Ga vacancy near the interface of SiO$_{2}$ on the polar faces of Al$_{0.25}$Ga$_{0.75}$N, 5.8 Å into the Al0.25Ga0.75N from interface 1, the metal face, (0001), of Al0.25Ga0.75N against SiO2, at a site bonded to 4 N; TASK (remark: one site in one model; shallow levels aren't counted; the defect moves or rebonds away from this site); most stable defect charge state with the Fermi energy at the valence-band maximum of Al$_{0.25}$Ga$_{0.75}$N: 3 e; equilibrium charge state with E$_{F}$ at the conduction band edge of Al$_{0.25}$Ga$_{0.75}$N: -3 e